DFT results

According to MACE-MPA-0+D3(BJ) (machine-learned potential), LuH2Br in R-3m has a bulk modulus B of 42 GPa.

At the r2SCAN+D3(BJ) level, Nb$_3$TiS$_8$ in C2/m shows a min. optical phonon freq. at Γ (imag. as negative) of 108.6 cm^-1.

At the HSE06 level, Cd2Si2AsP3 in C2 shows a formation energy of -0.26 eV/atom.

According to LDA, Sc$_3$As$_2$S in P$\bar{3}$m1 (+2.4% biaxial strain in the (0001) plane) has a cell volume per atom of 18.9 Å3/atom.

According to r²SCAN, B$_2$PBi in R3m has a cell volume per atom of 15.9 Å3/atom.

According to r²SCAN, ZnSr$_3$N$_2$O in P4/mmm (on the lattice of Ba3ZnN2O) has a calculated band gap E$_g$ of 0.87 eV.

According to Tersoff (force field), SiGe3 in R3m (-1.5% biaxial strain in the (0001) plane) has a cell volume per atom of 21.4 Å3/atom.

At the HSE06+D3(BJ) level, TaSn3S4Se4 in P3m1 shows a cell volume per atom of 21.9 Å3/atom.

At the PET-MAD-S 1.6 (machine-learned potential) level, Na3Ba2CaP2As in Amm2 shows a bulk modulus B of 37 GPa.

According to PBEsol, CdLi$_2$SiSe$_2$Te$_2$ in Fmm2 (remark: without LO-TO splitting) has a top zone-centre optical mode of 404 cm^-1.

According to PBEsol, In$_2$AuAgTe$_4$ in Fmm2 has an electron effective mass m* of 0.20 m_0.

According to LDA, ZrBi$_2$O$_5$ in Cmc2$_1$ (remark: doubtful) has an electron effective mass m* of 0.68 m_0.

According to PBEsol, InKCs$_2$Cl$_4$ in P2/m has a bulk modulus B of 18 GPa.

At the PBEsol level, Mn2CoAl in F-43m (+1.5% biaxial strain in the (110) plane) (remark: doubtful; without LO-TO splitting) shows a top zone-centre optical mode of 379 cm^-1.

At the PBEsol level, A15 V3Ir in Pm-3n (+3.6% biaxial strain in the (111) plane, other dimensions held) shows an electronic density of states near the Fermi level (within about 0.2 eV) of 0.701 states/eV per atom, an E$_{strained}$ − E$_{unstrained}$ of 57.65 meV atom⁻¹ and a direction-averaged in-plane stress σ$_{ip}$ (positive for tension) of 17.85 GPa.

According to r²SCAN, RuTiGe in P$\bar{6}$2m has a cell volume per atom of 14.9 Å3/atom.